According to LAK ΔSCF on r²SCAN geometries, an O atom (neighbours Zn at 1.87 Å (which has 4 O), Ga at 1.90 Å (5 O), In at 2.12 Å (6 O)) in melt-quenched amorphous InGaZnO4 (quench rate 3 K/ps) (melt-quench model no. 3, without defects) (remark: not checked against measurements; a learned potential made the glass) has a core-level O 1s binding-energy shift (relative to its element's mean in the defect-free film) of -0.63 eV.
According to rev-vdW-DF2 on r²SCAN+rVV10 geometries, one potassium atom on an unsupported 1T-SnS2 monolayer with two sulfur vacancies, one on each side, at the closest possible distance (remark: the same calculation in r2SCAN+rVV10 missed its lab check; the highest hop lies on one face, not in the crossing) has an energy relative to the free atom (at the transition state for passing through) of -1.29 eV and an energy relative to an adatom on the pristine sheet (at the transition state for passing through) of 1.36 eV.
At the r²SCAN+rVV10 level, tetragonal P42/nmc ZrO2 with Al and W substituting 12.5% and 6.25% of the cations, respectively (unstressed, disorder represented by a single Zr26Al4W2O64 quasirandom cell) (remark: the tetragonal cell is distorted, and is tetragonal only on average) shows an effective coordination number of Al of 4.5, a mean bond length of Al of 1.848 Å, an effective coordination number of Zr of 6.4, a mean bond length of Zr of 2.137 Å, an effective coordination number of W of 5.3 and a mean bond length of W of 1.898 Å.
According to rev-vdW-DF2, subsurface interstitial O under the ferromagnetic Co(0001) surface (most stable subsurface site within 2.15 Å of the surface, 2.1 O per nm²) has a vibrational frequency of O in the fixed host (lowest of three modes) of 351 cm⁻¹, a vibrational frequency of O in the fixed host (middle of three modes) of 492 cm⁻¹ and a vibrational frequency of O in the fixed host (highest of three modes) of 495 cm⁻¹.
At the r²SCAN+rVV10 level, antipolar orthorhombic (Pbca) ZrO2 doped with 6.25 cat.% Gd, charge-compensated by oxygen vacancies on 1.56% of the O sites (epitaxial constraint: polar phase (111), biaxial strain +3%, orientation of lowest energy for this phase, 1 SQS, Zr30Gd2O63) shows a volume per cation site of 35.27 Å³ and a mean in-plane stress (positive if tensile) of 8.6 GPa.
At the RPBE-D3//r²SCAN+rVV10 level, XeF2 adsorbed on Si-CH3-terminated a-SiO2 (4.1 Si-CH3 nm⁻²) (coverage 0.69 per nm², reacted: split into Xe (unbound), CH3F (with CH3 from the surface, unbound) and F (on Si), 2 Xe-F bonds opened) (remark: not checked against measurements; one small patch, and a learned potential made the glass; other products may be lower) shows a reactive adsorption energy from the gas (negative if exothermic) of -6.12 eV.
At the r2SCAN meta-GGA level, orthorhombic LuNiGe3 [Cmmm] (r²SCAN geometry, c < a < b setting) shows a mean Fermi velocity of 7.79 ×10⁵ m/s.
According to r2SCAN meta-GGA, an O atom (bonded to 2 In and 2 Zn at 1.98 to 2.46 Å) in amorphous In-Ga-Zn oxide (In:Ga:Zn = 3:1:1) (defect-free, quenched sample 1) (remark: such values missed their lab check; a learned potential made the glass) has a quadrupole coupling C_Q of ¹⁷O of -3.11 MHz and a field-gradient asymmetry η of 0.19.
At the r2SCAN meta-GGA level, P at the coincidence interface of Rh(111) with N-terminated WC-type TaN(0001) (substituting on the most compressed Rh site, one solute atom per 1.00 nm², matched at 16:13 surface cells, rotated by 13.9°, TaN strained by 1.5% and 1.5%) (remark: not checked against measurements; an idealized interface, with no sites tried inside the TaN) shows a segregation energy from a substitutional site in bulk Rh (negative if bound) of -0.47 eV.
According to B2GP-PLYP-D3(BJ)//ωB97X-D3(BJ), dissociative electron attachment to gas-phase BF2Cl yielding BFCl⁻ + F (remark: not checked against measurements) has a thermochemical threshold energy at 0 K of 5.91 eV.
At the rev-vdW-DF2 level, CH2C adsorbed on Si-terminated tetragonal MoSi2(112) (remark: the surface itself rearranges) shows a net Bader charge on the adsorbate of -1.60 e, a work function change on adsorption (one adsorbate per 1.24 nm²) of -0.22 eV and a highest harmonic wavenumber of the adsorbate of 3061 cm-1.
At the r²SCAN+rVV10//rev-vdW-DF2 level, the dissociation of adsorbed CH3CCHC into adsorbed CH2CCHC and H on Ni(111) (remark: not checked against measurements) shows a reaction energy (each species adsorbed separately) of -0.10 eV.